Calculations on Ag3 Br1 Cl4 (Cc) with r²SCAN+rVV10 shifted to the HSE06 gap yield a refractive index at long wavelengths of 4.78, an electronic permittivity of 22.9, a refractive index at 589 nm of 1.43, a birefringence at long wavelengths of 2.726, a birefringence at 589 nm of 0.312 and an onset of direct absorption at 1 per μm of 0.50 eV.